iron cobalt oxide (FeCoO₄) (Imm2); MACE-MPA-0 (machine-learned potential); bulk modulus: 116 GPa
AgAuNiSn intermetallic (P3m1), P = 10 GPa; DFT-LDA (remark: doubtful); mean Fermi velocity: 5.998 10⁵ m/s
magnesium germanide (Mg₂Ge₃) (Pnnm); HSE; calculated band gap: 0.00 eV
strontium yttrium ruthenium oxide (Sr₂YRuO₆) (P4/mmm); r²SCAN (remark: doubtful); density of states within about 0.2 eV of the Fermi level: 0.197 states/eV per atom; spin polarisation near the Fermi level: -5.32 %
palladium silicide (Pd₂Si) (P-62m); DFT-LDA; density of states within about 0.2 eV of the Fermi level: 0.211 states/eV per atom
sodium lithium gold carbide (Na₂LiAu₃C₆) (R32); r²SCAN; volume: 19.2 Å³/atom
C₄H₅NO₃ (P2₁2₁2₁), P = 1 GPa; rVV10 (remark: doubtful); hole mass (harmonic mean over directions): 6.386 m_e
tetragonal perovskite ZrBaS₃; GGA-PBEsol; volume: 24.2 Å³/atom
Sr₂PdAg intermetallic (P4/mmm); vdW-DF2; energy of formation: -0.72 eV/atom
strontium nickel silicide (SrNi₂Si₂) (I4/mmm); GGA-PBEsol; lowest optical phonon at the zone centre (negative if imaginary): 119.1 cm⁻¹
AlCuSTe (Ama2); MS0 (remark: doubtful: it includes the strain energy of another functional's geometry); energy relative to the I212121 order: 42.94 meV/atom
Zr₂SiGeO₈ (I-4m2); r²SCAN; calculated smallest direct gap: 5.447 eV